First-principles data

| formula | case | functional | remark | infrared intensity (per cell, summed over both in-plane directions) [km/mol] |
|---|---|---|---|---|
| SiO2(101) (α-cristobalite, 4.9 single silanols/nm²) | band of the skeletal bend at CH bonded to two C and Ru (mixed with the antisymmetric Ru-C stretch of CH bonded to two C and Ru; the lower in wavenumber of 2 such; 2 modes per cell) at the reacting site before the step O-Ru(C5H5)* + H2O → O-Ru(OH)* + CpH (earlier: RuCp2 binds at O-H and loses Cp as CpH), computational cell 1.6 nm² in area | GGA-PBEsol | not checked against measurements; rough, from few k-points | 1.4 |